crystal  space group  case  functional  remark  result
ordered Ta$_{0.25}$Nb$_{0.75}$As$_{0.5}$Sb$_{0.5}$  No. 25  -  DFT-PBEsol  -  formation energy from the elements -0.4 eV per atom
Ba$_{2}$InPO$_{6}$  No. 123  -  DFT-r2SCAN  -  electron band mass 0.26 m0
NbPtS$_{4}$  No. 12  at 1.5 GPa  DFT (LDA)  -  electronic DOS in a window of about ±0.2 eV centered on the Fermi energy 0.620 states/eV per atom
ordered Mg$_{0.5}$Zn$_{0.5}$O  No. 115  -  DFT-PBEsol  -  average volume per atom 12 Å3/atom
ordered Ba$_{0.5}$Sr$_{0.5}$TiO$_{3}$  No. 123  +2.4% biaxial strain in the (100) plane  rigid-ion Morse (force field)  -  average volume per atom 13 Å3/atom
ordered Ga$_{0.5}$Al$_{0.5}$N  No. 26  -3% uniaxial strain along [010], other dimensions held  DFT-r2SCAN  without LO-TO splitting  highest Γ-point phonon frequency 763 cm^-1
BiSb$_{5}$Se$_{9}$  -  nanosheet, +1.6% uniaxial strain in its plane, at right angles to a shortest lattice vector  DFT-PBEsol  -  E(ε) − E(0) 1.399 meV atom⁻¹; uniaxial stress as force per unit width (positive for tension) 1.020 N/m; directionally averaged hole effective mass (harmonic mean) 0.720 m0
Ga4P2AsSb  P-42m  -  DFT (LDA)  -  bulk modulus 75 GPa
Li$_{3}$VF$_{7}$  No. 160  -  DFT-r2SCAN  -  net magnetization 0.1 μ_B/atom
ordered CsZnCl$_{1.5}$Br$_{1.5}$  No. 187  +2.4% biaxial strain in the (10-10) plane  DFT-PBE  -  length of lattice vector c 6.499 Å; mass density 3.729 g/cm³; mean NN distance 2.808 Å; minimum first-shell coordination distance d$_{min}$ of Zn 2.497 Å; longest Zn bond length in the first coordination shell 2.674 Å; ε$_{zz}$ (z normal to the (10$\bar{1}$0) plane) -1.356 %
NiAl$_{2}$  No. 164  -2.4% uniaxial strain along [0001], other dimensions held  optB88-vdW  -  electronic DOS in a window of about ±0.2 eV centered on the Fermi energy 0.396 states/eV per atom
beta-germanium nitride  -  started as P63/m  PET-OMat-S (machine-learned potential)  -  average volume per atom 13 Å3/atom